Formula, Space group, System, Method, Result, experiment
ScCoSi, "Pnma, #62", (201)-oriented surface, r2SCAN, work function 3.83 eV, -
Hf6CN5, "C2/m, #12", calcium dissolved at low concentration, r2SCAN, heat of solution of Ca on Hf's site -1.37 eV; heat of solution of Ca on Hf's site at saturation 0.37 eV; change of volume by one atom of Ca on Hf's site 3.5 Å³, -
In2Ti2O7, "Fd-3m, #227", -, r2SCAN+rVV10, formation energy -2.62 eV per atom, -
Ca2MgO3, "P-3m1, #164", substitutional Ag on the Mg site (Ag_Mg), "the study of a defect (r2SCAN, against HSE06's band edges)", "defect's formation energy in mid-gap, under the growth that favours it 0.31 eV; defect's formation energy in mid-gap on its cheapest site, under the growth that favours it 0.31 eV", -
Li2Pb2S3, "C2/m, #12", neutral S vacancy (V_S), r2SCAN+rVV10, change of the net moment by a vacancy 0.00 μB, -
LaSi2P6, "Cmc2_1, #36", -, r2SCAN+rVV10, net magnetic moment 0.00 μB per atom, -
Cd3BeSe4, "I-42m, #121", -, HSE06+D3, formation energy -0.73 eV per atom, -
ordered Mg0.8Cd0.2Se, "Cmc2_1, #36", -, r2SCAN+rVV10, theoretical band gap 2.67 eV, -
ordered Cd0.125Zn0.875S, "F-43m, #216", -, r2SCAN, bulk modulus 75 GPa, -
Ba2PtCu, "Amm2, #38", -, r2SCAN, bulk modulus 30 GPa, -
AgMg2AlS4, I-42m, -, G0W0 from r2SCAN, theoretical band gap by G0W0 4.11 eV, -
Nb3N, "Pnma, #62", (111)-oriented surface, r2SCAN, surface energy 2.65 J/m², -
BeZnSn2As4, "I-4, #82", substitutional Co on the Sn site (Co_Sn), "the study of a defect (r2SCAN, against HSE06's band edges)", "defect's formation energy in mid-gap, under the growth that favours it 1.40 eV; defect's formation energy in mid-gap on its cheapest site, under the growth that favours it 1.40 eV", -
Ba3Sc4O9, "R-3, #148", (01-15)-oriented surface, r2SCAN, surface energy 1.16 J/m², -
Si2BP, I212121, -, r2SCAN, formation energy -0.10 eV per atom, -
Ca(SeCN)2, "C2/c, #15", (001)-oriented surface, r2SCAN, semilocal electron affinity 3.49 eV; semilocal ionisation energy 6.88 eV, -
Ni6MnO8, "Cmmm, #65", (100)-oriented surface, r2SCAN+U, surface energy 1.09 J/m², -
Tb2PtZn, "P2_1/m, #11", (20-1)-oriented surface, r2SCAN, work function 3.16 eV, -
Heusler Ru2TiSn, Fm-3m, -, HSE06, theoretical least direct gap 0.72 eV; theoretical band gap with spin-orbit coupling 0.65 eV, -
NiPd3Sb2, "Cmc2_1, #36", -, r2SCAN, shear modulus 40 GPa; Young's modulus 109 GPa, -
K4HfS4, "P4_2/nmc, #137", -, r2SCAN+rVV10, density 2.80 g/cm³; energy above competing phases 11 meV/atom; cohesive energy 4.12 eV/atom, -
Y5Hf3N8, "R-3m, #166", (01-12)-oriented surface, r2SCAN, adsorption energy of whole H2 in r2SCAN -0.11 eV, -
ScTeSe4, "C2/m, #12", -, r2SCAN+rVV10, formation energy -0.72 eV per atom, -
As2TeSe2, "P2_1/m, #11", -, HSE06, theoretical band gap 0.33 eV, As2TeSe2 (amorphous): optical gap 1.01 eV (optical absorption edge)
Tc5Si3, "I4/mcm, #140", (321)-oriented surface, PBEsol, work function 4.67 eV, -
Ta4MoC4, "I4/m, #87", (310)-oriented surface, PBEsol, work function 3.82 eV, -
SrPt2InGe, "P4/nmm, #129", (101)-oriented surface, r2SCAN, surface energy 0.91 J/m², -
Lu2Co2O7, "Fd-3m, #227", -, "r2SCAN, with faces that a learned potential relaxed and DFT didn't", "formation energy of a 5 nm particle, from slabs that a learned potential relaxed and DFT didn't -2.243 eV per atom", -
Ta3Al, "Pm-3n, #223", (100)-oriented surface, r2SCAN, work function 4.00 eV, -
Na2CdSnS4, "I-42m, #121", -, r2SCAN+rVV10, density 3.20 g/cm³; cohesive energy 3.33 eV/atom, -
Cu2GaAlS4, "I-4, #82", -, HSE06, theoretical least direct gap 2.61 eV; density 3.88 g/cm³; energy above competing phases 1 meV/atom, -
SrCaPb, Pnma, -, "r2SCAN, over all directions", mean electron effective mass 0.26 electron masses, -